Crystal; System; Theory; Remark; QCC C_Q for In-115 [MHz]
reduced-density amorphous InGaZnO₄ (ρ = 5.24 g cm⁻³); "In atom (bonded to 5 O; to 6 O without the defect; 2.65 Å from the defect) at an O vacancy (charge +2; the missing O was bonded to 3 In and 1 Zn; nearest metals In at 2.4 Å, In at 2.6 Å, Zn at 2.8 Å, In at 3.2 Å and Zn at 3.3 Å)"; LAK on r2SCAN geometries; "such values missed their lab check, which had only other elements; a learned potential made the glass; includes a lasting rearrangement of the glass"; 325